Calculated properties

At the r2SCAN+rVV10 level, tetragonal TiBa4P4 [No. 137] shows an average Bader charge of Ba of 1.34 e, an average Bader charge of Ti of 1.49 e and an average Bader charge of P of -1.71 e.
According to r2SCAN, hexagonal Co3Zr7 [No. 186] has an average Bader charge of Zr of 0.91 e and an average Bader charge of Co of -2.11 e.
At the r2SCAN level, monoclinic Pd3Se2 [No. 15] shows an average Bader charge of Pd of 0.10 e and an average Bader charge of Se of -0.16 e.
According to r2SCAN+rVV10, Rb2USe3S [Immm] has an average Bader charge of Rb of 0.83 e, an average Bader charge of U of 2.01 e, an average Bader charge of Se of -0.90 e and an average Bader charge of S of -0.96 e.
According to r2SCAN+U+rVV10, monoclinic C10H14MnO12 [No. 15] has an average Bader charge of Mn of 1.62 e, an average Bader charge of H of 0.40 e, an average Bader charge of C of 0.78 e and an average Bader charge of O of -1.25 e.
At the r2SCAN level, Mg2Pd3Sb2 [R3m] shows an average Bader charge of Mg of 1.62 e, an average Bader charge of Pd of -0.94 e and an average Bader charge of Sb of -0.21 e.
According to r2SCAN, SrIn4 [Cmcm] has an average Bader charge of Sr of 1.31 e and an average Bader charge of In of -0.33 e.
According to r2SCAN, orthorhombic Zn5Pd2Ba [No. 71] has an average Bader charge of Ba of 1.24 e, an average Bader charge of Pd of -0.88 e and an average Bader charge of Zn of 0.11 e.
At the r2SCAN+rVV10 level, triclinic C6H6CeNO8S [No. 2] shows an average Bader charge of N of -0.71 e, an average Bader charge of H of 0.31 e, an average Bader charge of Ce of 2.32 e, an average Bader charge of C of 0.44 e, an average Bader charge of O of -1.27 e and an average Bader charge of S of 4.08 e.
At the r2SCAN level, orthorhombic Pd6LaSi6 [No. 72] shows an average Bader charge of La of 1.65 e, an average Bader charge of Pd of -0.71 e and an average Bader charge of Si of 0.43 e.
At the r2SCAN level, monoclinic PdNi3Ti2ZrAs4 [No. 6] shows an average Bader charge of Zr of 1.69 e, an average Bader charge of Ti of 1.43 e, an average Bader charge of Ni of -0.19 e, an average Bader charge of Pd of -0.45 e and an average Bader charge of As of -0.89 e.
According to r2SCAN+rVV10, C10H16MnO9S [P21] has an average Bader charge of Mn of 1.58 e, an average Bader charge of H of 0.36 e, an average Bader charge of C of 0.41 e, an average Bader charge of O of -1.27 e and an average Bader charge of S of 0.06 e.
At the r2SCAN level, tetragonal BiSn4In4 [No. 139] shows an average Bader charge of In of 0.10 e, an average Bader charge of Sn of -0.07 e and an average Bader charge of Bi of -0.15 e.
At the r2SCAN+U+rVV10 level, monoclinic VKRb2Cl6 [No. 12] shows an average Bader charge of Rb of 0.88 e, an average Bader charge of K of 0.84 e, an average Bader charge of V of 1.81 e and an average Bader charge of Cl of -0.74 e.
At the r2SCAN level, ScTi2N3 [Immm] shows an average Bader charge of Sc of 1.79 e, an average Bader charge of Ti of 1.87 e and an average Bader charge of N of -1.84 e.
At the r2SCAN level, Ag2Te4O11 [P-1] shows an average Bader charge of Ag of 0.74 e, an average Bader charge of Te of 2.97 e and an average Bader charge of O of -1.21 e.
According to r2SCAN, tetragonal ZnRhHfSc [No. 99] has an average Bader charge of Sc of 1.52 e, an average Bader charge of Hf of 1.44 e, an average Bader charge of Rh of -1.80 e and an average Bader charge of Zn of -1.17 e.
According to r2SCAN, Co2TiIn [P4/mmm] has an average Bader charge of Co of -0.75 e, an average Bader charge of Ti of 1.36 e and an average Bader charge of In of 0.13 e.
At the r2SCAN level, Ag2TiSnS4 [Pmn21] shows an average Bader charge of Ag of 0.46 e, an average Bader charge of Ti of 1.78 e, an average Bader charge of Sn of 1.13 e and an average Bader charge of S of -0.96 e.
According to r2SCAN, monoclinic CuMg3La [No. 11] has an average Bader charge of La of 1.07 e, an average Bader charge of Mg of 0.54 e and an average Bader charge of Cu of -2.69 e.
At the r2SCAN+rVV10 level, monoclinic Mg5CaCl12 [No. 12] shows an average Bader charge of Ca of 1.58 e, an average Bader charge of Mg of 1.74 e and an average Bader charge of Cl of -0.86 e.
At the r2SCAN level, monoclinic MgNa4H6 [No. 9] shows an average Bader charge of Na of 0.84 e, an average Bader charge of Mg of 1.64 e and an average Bader charge of H of -0.83 e.
According to r2SCAN, tetragonal Pt6ZrY [No. 123] has an average Bader charge of Y of 1.80 e, an average Bader charge of Zr of 1.96 e and an average Bader charge of Pt of -0.63 e.
At the r2SCAN level, orthorhombic Zn3Au4Ca2 [No. 64] shows an average Bader charge of Ca of 1.44 e, an average Bader charge of Au of -0.96 e and an average Bader charge of Zn of 0.32 e.